DFT results

With PBEsol, we obtain for a neutral interstitial oxygen atom in titanium nitride (TiN) [Immm] (32-atom supercell at +1% equibiaxial strain parallel to (110), N-rich growth conditions) a formation enthalpy of 2.14 eV.

Calculations on a neutral missing aluminum atom (14-fold site) in IrCo2Ni3Al6 [I4/mmm] (supercell size: 24 atoms, reference: pure elements) with RPBE (remark: doubtful: it includes the strain energy of another functional's geometry) yield a formation enthalpy of 2.50 eV.